Ba3YSb3 (C2/c); r2SCAN+rVV10; band centre from the valence band top (filled shells, Sb 5p): -1.55 eV
Ag2Mg2SeO6 (C2/m); DFT (r2SCAN); electron effective mass: 0.55 electron masses
Sc4CP (C2/c); DFT (r2SCAN); nearest neighbours (Sc–C): 2.27 Å; nearest neighbours (Sc–P): 2.54 Å
SrPt4In (F-43m); DFT (r2SCAN); permittivity at 633 nm (ε1): 4.6; permittivity at 633 nm (ε2): 29
CaLa2PdPt2Sn3 (Amm2); DFT (r2SCAN); theoretical band gap with spin-orbit coupling: 0.00 eV
Sc2ZrN2 (Immm); DFT (r2SCAN); quadrupole coupling size (Zr): 66.9 MHz; highest NQR line (Zr): 20.1 MHz; field gradient Vzz (N): -0.31 ×10²¹ V/m²; field gradient's asymmetry (N): 0.51; quadrupole coupling size (N): 0.151 MHz; highest NQR line (N): 0.132 MHz
Sr2Rh4InSn3 (P-4m2); DFT (r2SCAN); plasma frequency: 3.76 eV; rms Fermi velocity: 4.96 ×10⁵ m/s; resistivity times mean free path: 18.3 ×10⁻¹⁶ Ω m²; lowest plasma frequency: 3.14 eV; highest plasma frequency: 4.03 eV; resistivity times mean free path along best axis: 15.3 ×10⁻¹⁶ Ω m²
MgNiP (P-62m); DFT (r2SCAN); quadrupole coupling size (Ni): 5.65 MHz; highest NQR line (Ni): 2.96 MHz